Calculated properties

According to DFT-r2SCAN, Mg on V's site in VN (P-6m2) (remark: a structure wasn't relaxed in its final electronic state) has a q_Bader(Mg) of 1.69 e, an atomic magnetic moment of magnesium of 0.03 μ_B, a defect relaxation volume of 3.2 Å³, a minimum Mg-N distance of 2.12 angstrom and a minimum Mg-V distance of 2.63 angstrom.
According to DFT-r2SCAN, a Tc-for-Mg substitution in MgO (Fm-3m) (charge -1, atom: Mg with 6 O at 1.98 to 2.11 Å, 4.2 Å from the defect) has a ground-state partial charge on magnesium from Bader analysis of 1.66 e and a change in Mg Bader charge relative to the perfect crystal of -0.01 e.
At the DFT-r2SCAN level, the Mg-vacancy pair (Mg_Ga–V_P) in cubic GaP (charge +2, atom: Mg with 3 P at 2.41 Å, part of the defect) shows a ground-state partial charge on magnesium from Bader analysis of 1.52 e.
According to DFT-r2SCAN, the Ca-Mg pair (Ca_La–Mg_Al) in rhombohedral LaAlO3 (R-3c) (charge 0, atom: Mg with 6 O at 1.96 to 2.14 Å, part of the defect) has a ground-state partial charge on magnesium from Bader analysis of 1.66 e.
According to DFT-r2SCAN, the C-Mg pair (C_O–Mg_Al) in alpha-Al2O3 (charge +1, atom: Mg with 5 O at 1.88 to 2.16 Å and 1 C at 2.13 Å, part of the defect) has a ground-state partial charge on magnesium from Bader analysis of 1.65 e.
According to DFT-r2SCAN, the F-Mg pair (F_O–Mg_Sc) in cubic Sc2O3 (charge 0, on the Sc site with 6 O at 2.12 Å, atom: Mg with 5 O at 2.04 to 2.11 Å and 1 F at 2.20 Å, part of the defect) has a ground-state partial charge on magnesium from Bader analysis of 1.70 e.